According to r²SCAN, the (0001) surface plane of rhombohedral W3Mo2 [#166] (thickness t = 9.1 Å) has a near-Fermi-level density of states (DOS, window half-width ≈ 0.2 eV) of 0.625 states/eV per atom. According to r²SCAN, the (110) surface plane of tetragonal ZrPdIn2 [#123] (thickness t = 6.8 Å) (remark: doubtful) has a near-Fermi-level density of states (DOS, window half-width ≈ 0.2 eV) of 0.688 states/eV per atom. At the GGA-PBEsol level, the (11-20) surface plane of hexagonal PtPd [#187] (thickness t = 9.5 Å) (remark: doubtful) shows a near-Fermi-level density of states (DOS, window half-width ≈ 0.2 eV) of 1.950 states/eV per atom. At the r²SCAN+D3(BJ) level, rhombohedral Cu2MoBr6 [#148] shows a near-Fermi-level density of states (DOS, window half-width ≈ 0.2 eV) of 0.567 states/eV per atom, a spin polarisation in the vicinity of the Fermi level of 98.62 % and a largest single-site spin moment (m_max) of 1.986 μB. At the HSE level, the (100) surface plane of orthorhombic YPd3Au4 [#71] (thickness t = 5.9 Å) shows a near-Fermi-level density of states (DOS, window half-width ≈ 0.2 eV) of 0.334 states/eV per atom. At the r²SCAN level, a (10-10) surface slab of MgSc3In2 (around 9 Å thick, {211} surface in the parent cubic setting, substitutional Pb on the outermost In sites) shows a near-Fermi-level density of states (DOS, window half-width ≈ 0.2 eV) of 0.948 states/eV per atom. At the r²SCAN level, the (110) surface plane of tetragonal Mg5PdCu4 [#123] (thickness t = 6.6 Å) shows a near-Fermi-level density of states (DOS, window half-width ≈ 0.2 eV) of 0.367 states/eV per atom. At the r²SCAN level, the (100) surface of CaNiSi3 [I4mm] (4.0 Å film) (remark: doubtful) shows a near-Fermi-level density of states (DOS, window half-width ≈ 0.2 eV) of 0.536 states/eV per atom. According to GGA-PBEsol, the (110) surface plane of cubic Li2CaGe [#225] (thickness t = 9.3 Å) has a near-Fermi-level density of states (DOS, window half-width ≈ 0.2 eV) of 0.071 states/eV per atom. According to rVV10, monoclinic PtSe4 [#14] has a near-Fermi-level density of states (DOS, window half-width ≈ 0.2 eV) of 0.315 states/eV per atom, a shear modulus (VRH average) of 15.73 GPa, a Young's modulus (Voigt–Reuss–Hill average) of 41.40 GPa and a Poisson's ratio (Hill) of 0.316. According to HSE, the (110) surface plane of tetragonal CaPb [#123] (thickness t = 20.1 Å) has a near-Fermi-level density of states (DOS, window half-width ≈ 0.2 eV) of 0.411 states/eV per atom. According to r²SCAN+rVV10, tetragonal CoTe [#129] has a near-Fermi-level density of states (DOS, window half-width ≈ 0.2 eV) of 0.850 states/eV per atom and an average Fermi velocity of 3.370 10⁵ m/s. At the r²SCAN+rVV10 level, monoclinic BaPt2AsSb [#11] (remark: doubtful) shows a near-Fermi-level density of states (DOS, window half-width ≈ 0.2 eV) of 0.457 states/eV per atom. At the vdW-DF2 level, the (10-10) surface plane of hexagonal Y3ZnGa3Ge2 [#189] (thickness t = 18.3 Å) shows a near-Fermi-level density of states (DOS, window half-width ≈ 0.2 eV) of 0.403 states/eV per atom. According to GGA-PBEsol, a (110) surface slab of NiFe (around 9 Å thick, {100} surface in the parent cubic setting, substitutional Ru on the outermost Fe sites) has a near-Fermi-level density of states (DOS, window half-width ≈ 0.2 eV) of 1.340 states/eV per atom, a spin polarisation in the vicinity of the Fermi level of 5.67 % and a largest single-site spin moment (m_max) of 2.619 μB. At the vdW-DF-C09 level, a (100) surface slab of TaRuRhGe (t ≈ 8 Å, outermost Rh atoms replaced with Co) shows a near-Fermi-level density of states (DOS, window half-width ≈ 0.2 eV) of 0.577 states/eV per atom. At the r²SCAN level, a (100) film of Ti2Pt (about 8 Å thick, with Rh for the outermost Pt) shows a near-Fermi-level density of states (DOS, window half-width ≈ 0.2 eV) of 1.030 states/eV per atom. At the r²SCAN level, the (10-10) surface of Mg3RhCu2 [P-3m1] (7.6 Å film) shows a near-Fermi-level density of states (DOS, window half-width ≈ 0.2 eV) of 0.344 states/eV per atom. According to vdW-DF-cx, the (110) surface plane of monoclinic Pd5Te [#12] (thickness t = 9.2 Å) has a near-Fermi-level density of states (DOS, window half-width ≈ 0.2 eV) of 0.681 states/eV per atom. At the GGA-PBEsol level, the (100) surface of PtIn5 [I4/mcm] (7.0 Å film) shows a near-Fermi-level density of states (DOS, window half-width ≈ 0.2 eV) of 0.506 states/eV per atom. According to SCAN+rVV10, FeCuAl [P4/nmm] has a near-Fermi-level density of states (DOS, window half-width ≈ 0.2 eV) of 0.396 states/eV per atom, a spin polarisation in the vicinity of the Fermi level of -20.65 % and a largest single-site spin moment (m_max) of 2.414 μB. At the TM level, rhombohedral AuSn2Sb [#166] shows a near-Fermi-level density of states (DOS, window half-width ≈ 0.2 eV) of 0.426 states/eV per atom and an average Fermi velocity of 9.834 10⁵ m/s. At the optB88-vdW level, a (001) surface slab of Ir2NiGe4 (with a thickness of about 11 Å, orientation given in the ordered crystal's own axes) shows a near-Fermi-level density of states (DOS, window half-width ≈ 0.2 eV) of 0.544 states/eV per atom. At the HSE level, the (110) surface plane of orthorhombic UAu2Al2 [#67] (thickness t = 4.3 Å) (remark: not the ground state) shows a near-Fermi-level density of states (DOS, window half-width ≈ 0.2 eV) of 0.525 states/eV per atom and a spin polarisation in the vicinity of the Fermi level of -1.57 %.